Task: estimate the RPBE on rescaled rev-vdW-DF2 geometries result for Ta_Rh in the outermost atomic layer of Rh(100) (remark: the same calculation in rev-vdW-DF2 missed its lab check on pure metals).
Answer: energy to replace one rhodium atom with tantalum using the elemental solids as reservoirs -1.31 eV and energy of segregation from the corresponding site 3.7 Å deep to this site (negative if favorable) 0.55 eV

Q: What does rev-vdW-DF2 give for Ge_Cu in the outermost atomic layer of Cu(111) (remark: this method missed its lab check on pure metals)?
A: The energy to replace one copper atom with germanium using the elemental solids as reservoirs is -0.64 eV and the energy of segregation from the corresponding site 4.1 Å deep to this site (negative if favorable) is -0.67 eV.

Q: What does RPBE on rescaled rev-vdW-DF2 geometries give for B_Al in RuAl(110) (top surface layer, Al/Ru-terminated) (remark: the same calculation in rev-vdW-DF2 missed its lab check on pure metals)?
A: The formation energy of substitutional B at the Al site relative to BH3(g) − 3/2 H2(g) and Al(s) is 0.60 eV and the energy of segregation from the corresponding site 4.2 Å deep to this site (negative if favorable) is -0.60 eV.

Q: What does BEEF-vdW on rescaled rev-vdW-DF2 geometries give for a single Ga-for-Ni substitution (site depth 3.8 Å) in Ni-terminated δ-Ni2Si(100) (indexed with b < a < c, Ga off-site after relaxation) (remark: the same calculation in rev-vdW-DF2 missed its lab check on pure metals; the clean slab may be magnetic; a host atom moved far off its site)?
A: The substitution energy ΔE_sub (Ga source: GaH3 gas minus 3/2 H2, Ni sink: bulk ferromagnetic Ni) is -0.01 eV.

Q: What does r2SCAN+rVV10 on rescaled rev-vdW-DF2 geometries give for Ag substituting for one Pd atom at a depth of 3.9 Å in Pd(100) (remark: the same calculation in rev-vdW-DF2 missed its lab check on pure metals)?
A: The energy to replace one palladium atom with silver using the elemental solids as reservoirs is -0.06 eV.

Task: estimate the RPBE on rescaled rev-vdW-DF2 geometries result for one S atom filling a single Mo vacancy 3.1 Å beneath the Si-terminated (112) facet of tetragonal-phase MoSi2 (S shifts off the site during geometry optimization) (remark: the same calculation in rev-vdW-DF2 missed its lab check on pure metals).
Answer: energy to replace one molybdenum atom with sulfur, using gaseous H2S minus H2 as the source and solid molybdenum as the sink 4.35 eV and energy of segregation from the corresponding site 5.0 Å deep to this site (negative if favorable) -0.78 eV

Task: estimate the rev-vdW-DF2 result for the IrSi(011) slab with one S atom substituted at the Ir site 0.6 Å below its Si-terminated surface (indexed with b < a < c, S off-site after relaxation) (remark: this method missed its lab check on pure metals).
Answer: energy to replace one iridium atom with sulfur, using gaseous H2S minus H2 as the source and solid iridium as the sink 0.06 eV

Q: What does BEEF-vdW on rescaled rev-vdW-DF2 geometries give for Ag substituting for one W atom at a depth of 3.1 Å in W(100) (remark: the same calculation in rev-vdW-DF2 missed its lab check on pure metals)?
A: The energy to replace one tungsten atom with silver using the elemental solids as reservoirs is 2.73 eV and the energy of segregation from the corresponding site 4.6 Å deep to this site (negative if favorable) is -0.04 eV.

Q: What does RPBE on rescaled rev-vdW-DF2 geometries give for Ir(211) (stepped surface) with N on one top-plane Ir site (N shifts off the site during geometry optimization) (remark: the same calculation in rev-vdW-DF2 missed its lab check on pure metals)?
A: The formation energy of substitutional N at the Ir site relative to NH3(g) − 3/2 H2(g) and Ir(s) is 1.19 eV and the energy of segregation from the corresponding site 4.6 Å deep to this site (negative if favorable) is -3.56 eV.

Task: estimate the BEEF-vdW on rescaled rev-vdW-DF2 geometries result for a single Ag-for-Co substitution 4.1 Å under the mixed Al–Co termination of CoAl(110) (remark: the same calculation in rev-vdW-DF2 missed its lab check on pure metals).
Answer: E_sub (Ag from Ag(s), Co to FM Co(s)) 2.16 eV

Task: estimate the rev-vdW-DF2 result for the NiSi2(111) slab with one As atom substituted at the Ni site 3.8 Å below its Si-terminated surface (remark: this method missed its lab check on pure metals).
Answer: substitution energy ΔE_sub (As source: AsH3 gas minus 3/2 H2, Ni sink: bulk ferromagnetic Ni) 3.27 eV

Task: estimate the PBEsol on r2SCAN geometries result for Y on W's site in amorphous WN (mean over sites) (remark: not checked against measurements; a learned potential made the glass).
Answer: substitutional energy with respect to bulk yttrium and bulk tungsten -2.00 eV